DFT results

* breakdown of RhCl(PF3)2* into RhCl(PF3)* and PF3* on an Rh(111) surface carrying a preadsorbed Si layer of 10.2 atoms per nm², A = 1.57 nm²: optB88-vdW//rev-vdW-DF2 (remark: the same calculation in rev-vdW-DF2 missed its lab check on clean surfaces' barriers; an adsorbed state may be short-lived; it may split as it lands; the surface itself rearranges; only an estimate, as no saddle converged) activation barrier relative to the adsorbed reactant 0.53 eV
* bare anatase TiO$_2$ (001) slab, etch step *Ti + *OH + HF(g) → *Ti-F + H2O(g) (HF turning OH into H2O; once the site has reacted with 1 HF), 1.28 nm² slab cell: ωB97M-V//r²SCAN+rVV10 (remark: not checked against measurements; a barrierless path may exist; a better way to the gas may need less; a higher saddle may lie on the way; no saddle was found) barrier height measured from the initial state of the reaction path 1.75 eV
* baddeleyite-type hafnium oxide, Ag interstitial defect (Ag$_{i}$): r2SCAN (remark: this charge state isn't settled) d$_{min}$(Ag–O), q = -2 2.22 Å, d$_{min}$(Ag–O), q = -3 2.24 Å
* α-cristobalite SiO$_2$(101) slab terminated by single silanols at a coverage of 4.9 nm⁻², aniline adsorbed, in-plane cell area 1.63 nm²: transition-state theory on ωB97M-V//r²SCAN+rVV10 (remark: not checked against measurements) Arrhenius activation energy for molecular desorption (250 °C) 0.74 eV, log10 k$_{des}$ (k$_{des}$ in s⁻¹) for desorption of the intact molecule at 150 °C 8.5, log10 k$_{des}$ (k$_{des}$ in s⁻¹) for desorption of the intact molecule at 250 °C 10.2, log10 k$_{des}$ (k$_{des}$ in s⁻¹) for desorption of the intact molecule at 350 °C 11.4, log10 k$_{des}$ (k$_{des}$ in s⁻¹) for desorption of the intact molecule at 450 °C 12.2
* trigonal V$_2$N (divanadium nitride) (P$\bar{3}$1m, #162), Al diffusion via vacancies, occupying the V lattice site, associated with a missing V atom: PBEsol on r²SCAN geometries (remark: not checked against measurements) solute–vacancy binding enthalpy at 0 K (positive when the pair is bound) 0.14 eV
* tetragonal CuAl$_2$ (copper dialuminide) (I4/mcm, #140), free-standing 0.57 nm thick (110) film, 5-atomic-layer slab with two Al-terminated surfaces, each cleaved 1.35 Å above the underlying Al layer, top side carrying an ordered N adlayer of 4.9 × 10¹⁴ atoms/cm²: r2SCAN separation of atomic planes 1 and 2 from the top after relaxation 1.333 Å, separation of atomic planes 2 and 3 from the top after relaxation 0.855 Å, separation of atomic planes 3 and 4 from the top after relaxation 1.046 Å
* alpha-gallium nitride, substitutional Si on the N site (SiN), charge 0, spin 1/2, about C1 symmetry, nucleus: Ga with 3 N at 1.95 Å and 1 Si at 2.22 Å, 2.22 Å from the atom with the most spin: r²SCAN on HSE06 geometries nuclear quadrupole coupling constant (NQCC) of gallium-69 -17.8 MHz, spin-up minus spin-down electron count in the atom's Voronoi cell -0.001 electrons
* gas-phase abstraction Ni(tmeda)Cl2 + H → Ni(CH3N(CH3)CH2CHN(CH3)CH3)Cl2 + H2, tmeda: tetramethylethylenediamine: PW6B95-D3(BJ)//ωB97X-D3(BJ) (remark: the same calculation in ωB97M-V missed its lab check on transition metals' reaction enthalpies; spin-contaminated) reaction enthalpy ΔH$_r$ (298 K) -81.8 kJ mol⁻¹
* Al (Fm-3m), randomly placed interstitial N atoms, 12.0 per 100 lattice sites, atoms at rest, averaged over directions: PBEsol + Kubo-Greenwood (remark: not checked against measurements) ρ$_{res}$ 40.1 uOhm cm, residual resistivity per unit defect concentration 3.3 μΩ cm per % of sites
* amorphous gallium zinc oxide with an atomic Ga:Zn ratio of 1:2, Zn atom (bonded to 4 O; 3.71 Å from the defect) at an O vacancy (charge 0; the missing O was bonded to 2 Ga and 2 Zn; nearest metals Ga at 1.6 Å, Ga at 1.7 Å, Zn at 2.6 Å, Zn at 2.8 Å and Zn at 3.3 Å): r2SCAN (remark: such values missed their lab check; a learned potential made the glass; includes a lasting rearrangement of the glass) ⁶⁷Zn quadrupolar coupling constant C_Q 19.5 MHz, η (EFG) 0.65
* AlN (P63mc), ordered alloy with Mn on 1 of 8 Al sites, wurtzite structure, neutral Al7MnN8 cell of symmetry P3m1, in shear on (10-10) along [-12-10], other stresses relaxed: PBEsol shear force per unit deformed area at 1.4% shear strain 1.19 GPa, shear force per unit deformed area at 3.5% shear strain 2.96 GPa, shear force per unit deformed area at 7% shear strain 5.88 GPa, shear force per unit deformed area at 10.5% shear strain 8.64 GPa, shear force per unit deformed area at 14% shear strain 10.9 GPa, shear force per unit deformed area at 17.5% shear strain 12.4 GPa
* a-InGaZnO$_4$, Zn atom (bonded to 4 O at 1.93 to 2.10 Å), quenched sample no. 4, free of defects: LAK on r²SCAN geometries (remark: such values missed their lab check; a learned potential made the glass) ⁶⁷Zn quadrupolar coupling constant C_Q -17.8 MHz